Calculated properties

N diffusion along the coincidence interface of Ru(0001) with β-Si3N4(0001), matched at 25:3 surface cells, rotated by 30°, Si3N4 strained by 2.6% and 2.6%
functional: DFT (PBEsol)
remark: the same calculation in r2SCAN missed its lab check; an idealized interface
energy of substitutional N relative to the lowest-energy N configuration there: 1.22 eV
relative energy of interstitial N, referenced to the most stable N state there: 0.00 eV